Computed values

Crystal & Space group & Method & Remark & Enthalpy of formation [eV/atom] \\
\hline
Ta$_3$Nb$_2$CN$_4$ & #156 & GGA-PBEsol & - & -1.16 \\
Ni$_{4}$Ru$_{2}$WNbSi$_{10}$ & #5 & OFR2 & doubtful: it includes the strain energy of another functional's geometry & -0.32 \\
Hf2Sn & I4/mcm & SCAN & doubtful: it includes the strain energy of another functional's geometry & -0.33 \\
LiTiPt$_6$ & #123 & PET-OMat-S (machine-learned potential) & - & -0.68 \\
SrGe$_2$Sb$_2$ & #166 & mBEEF & - & -0.27 \\
TiNb$_2$MoS$_8$ & #44 & r²SCAN+D3(BJ) & - & -1.20 \\
Ru11Si5 & Pm-3m & r²SCAN+rVV10 & - & -0.20 \\
NbMoPtNi & #47 & SCAN & doubtful: it includes the strain energy of another functional's geometry & -0.38 \\